Simulation summary

- potassium hafnium nitride (KHf₂N₃) in P-3m1: r2SCAN+rVV10 ΔEf -1.68 eV per atom
- NbS2 in P-6m2: optB86b-vdW ΔEf -1.11 eV per atom [expt.: NbS2 (phase not stated): formation enthalpy -356 kJ/mol (298.15 K)]
- Th2Os2I in P-6m2: DFT (PBE) ΔEf -0.46 eV per atom
- K2Li5Pt10 in Amm2: DFT (PBE) ΔEf -0.49 eV per atom
- magnesium scandium tungsten nitride (MgSc₃W₆N₁₂) in P312: r2SCAN meta-GGA ΔEf -1.21 eV per atom
- sodium thallium iodide (Na₃TlI₄) in I4/mmm: r2SCAN+rVV10 ΔEf -1.25 eV per atom
- sodium ruthenium rhodium phosphide (Na₂Ru₃Rh₃P₅) in I-4m2: r2SCAN+rVV10 ΔEf -0.71 eV per atom
- cubic spinel cadmium indate: r2SCAN meta-GGA ΔEf -1.70 eV per atom
- NiRh₂Ir intermetallic in P4mm: r2SCAN meta-GGA ΔEf 0.02 eV per atom
- calcium lead iodide (CaPb₂I₆) in R-3m: rev-vdW-DF2 ΔEf -0.98 eV per atom
- ZrNiCu2As2 in P-3m1: r2SCAN meta-GGA ΔEf -0.35 eV per atom
- rubidium tin oxide (Rb₂Sn₂O₃) in Imma: r2SCAN meta-GGA ΔEf -1.57 eV per atom
- MgNb2B5 in R-3m: r2SCAN meta-GGA ΔEf -0.60 eV per atom
- HfPtPb intermetallic in Cmcm: r2SCAN+rVV10 ΔEf -0.56 eV per atom
- thallium niobium fluoride (TlNbF₆) in R-3: r2SCAN meta-GGA ΔEf -3.10 eV per atom
- AcRhSb in P-6m2, no spin: r2SCAN meta-GGA ΔEf -1.04 eV per atom
- uranium osmium boride (UOsB₄) in Cmmm: r2SCAN meta-GGA ΔEf -0.53 eV per atom
- lead lanthanum fluoride (Pb₂LaF₇) in I4/mmm: r2SCAN+rVV10 ΔEf -3.29 eV per atom
- Y₂Fe intermetallic in I4/mcm, spin-unpolarized: DFT (PBE) ΔEf 0.12 eV per atom
- CsTeF5 in Pnma: r2SCAN meta-GGA ΔEf -2.56 eV per atom
- TlBi(AsO₄)₂ in C2: r2SCAN+rVV10 ΔEf -1.31 eV per atom
- tungsten trisulphide in P2₁/m: r2SCAN+rVV10 ΔEf -0.41 eV per atom
- cesium yttrium copper bromide (Cs₃Y₂Cu₃Br₁₂) in P1: r2SCAN+rVV10 ΔEf -1.56 eV per atom
- potassium palladium oxide (K₂PdO₂) in Immm: r2SCAN+rVV10 ΔEf -1.23 eV per atom